Simulation summary

When TaCrIr6 in P4/mmm is calculated with r2SCAN meta-GGA, the total magnetic moment per atom is 0.20 μB per atom.
When TaMnNiRh in #119 is calculated with r2SCAN meta-GGA, the N(E) within ~0.4 eV of E$_{F}$ is 0.714 states/eV per atom and the maximum site-projected spin moment is 3.254 μ_B.
When Ca$_{2}$N$_{2}$Br in #15 ((010) in-plane biaxial strain of +0.5%) is calculated with r2SCAN meta-GGA (remark: doubtful: the average over energy may be far from the value at the Fermi level itself, and can even change the other way), the N(E) within ~0.2 eV of E$_{F}$ is 0.355 states/eV per atom.
When Ru$_{3}$Co$_{2}$Al$_{5}$ in #166 is calculated with DFT-LDA, the atomic volume is 12.2 Å³/atom.
When Bi$_{6}$O$_{8}$Se in #148 is calculated with HLE16, the computed band gap E$_{g}$ is 2.75 eV.
We ran PBEsol0 on C4O6 in P21/c and found that its computed minimum direct energy gap is 5.611 eV.
We ran DFT (PBEsol) on HfTiSn4Al6 in I-42m and found that its atomic volume is 19.5 Å³/atom.
When BaSrAgBi in #216 ((111) in-plane biaxial strain of +1%) is calculated with PET-OMAD-S (machine-learned potential), the strain energy per atom is 1.141 meV per atom and the mean biaxial stress (tension positive) is 0.550 GPa.
We ran r2SCAN meta-GGA on TiNiO3 in R3c (remark: not the ground state) and found that its compression modulus is 204 GPa.
We ran r2SCAN meta-GGA on Co$_{6}$Sn$_{5}$Al in #65 (nonmagnetic calculation) and found that its unit-cell parameter a is 4.229 Å, its b-axis lattice constant is 12.99 Å, its c lattice constant is 6.265 Å, its calculated density is 9.400 g/cm^3 and its average nearest-neighbor distance ⟨d$_{NN}$⟩ is 2.584 Å.
When Hf$_{2}$S$_{3}$Se in #8 is calculated with GLLB-SC, the computed band gap E$_{g}$ is 2.15 eV.
We ran WC on Sc$_{2}$HfIn in #123 and found that its Debye temperature derived from elastic moduli is 293.8 K.
We ran DFT (PBEsol) on Cd$_{3}$HgSeS$_{3}$ in #46 and found that its formation energy per atom is -0.49 eV per atom.
We ran DFT-LDA on V4Pd5Pt3 in C2 (+4.5% biaxial strain in the (001) plane) and found that its computed band gap E$_{g}$ is 0.00 eV.
We ran r2SCAN meta-GGA on ScAl2GaN4 in Cmmm and found that its computed minimum direct energy gap is 2.747 eV.
We ran HSE06 hybrid DFT on RuCo$_{2}$IrRh$_{2}$Al$_{6}$ in #25 (Pmm2 atomic arrangement with 50% mixed pairs) and found that its computed band gap E$_{g}$ is 0.00 eV.